{"formula": "Hg2Zn5S6Te", "sg": "R3m", "case": "F_S (site 2 of 6), 1 in 18", "xc": "r2SCAN meta-GGA", "remark": "doubtful: the moment doesn't fit the electron count, so bands are partly filled on this k-mesh", "total spin magnetic moment of the cell [Bohr magnetons]": 0.556, "highest spin magnetic moment among all atomic sites [Bohr magnetons]": 0.043}